First-principles data

formula & symmetry & case & functional & remark & surface energy [J/m2] \\
\hline
lutetium oxysulphide (10-10) surface & P6$_{3}$/mmc, no. 194 & different surface termination & r²SCAN & may be polar & 2.06 \\
RbCu4Sn2 & R-3m & (0001) surface, another cut & r²SCAN & - & 0.60 \\